DFT results

a-HfO2 with an OH site density of 6.7 sites/nm², reaction GaCl3 → GaCl2* + Cl* at a full inhibitor layer of aniline (bound by aniline + OH* → C6H6N* + H2O; 4.2 per nm²), less one molecule per cell,, 1.19 nm² cell by r2SCAN+rVV10 (remark: not checked against measurements; in the adsorbed product the ligand only bridges to the surface; one patch of a glass that a learned potential made) -> reaction energy from the separated reactants to the adsorbed products -0.87 eV
bare TiN(100) slab, reaction [C2H5S]* + Ru(tmm)(CO)3 → [C2H5S]Ru(tmm)(CO)2* + CO (Ru(tmm)(CO)3 = tricarbonyl(trimethylenemethane)ruthenium) at a full inhibitor layer of diethyl disulfide (bound by Et2S2 → 2 C2H5S*; 2.8 per nm²), 1.78 nm² cell by rev-vdW-DF2//r2SCAN+rVV10 (remark: not checked against measurements; other bonds change too) -> reaction energy from the separated reactants to the adsorbed products 1.57 eV, reaction energy including product desorption, relative to the separated reactants 1.59 eV